Computed values

crystal; space group; system; theory; result
NiSn; P63/mmc; +0.75% uniaxial strain along [0001]; r2SCAN+SOC; "density of states within about 0.2 eV of the Fermi level 0.505 states/eV per atom; mean Fermi velocity 7.229 10⁵ m/s"
Hf₂RhPt₃; P4mm, no. 99; -; HISS; density of states within about 0.2 eV of the Fermi level 0.479 states/eV per atom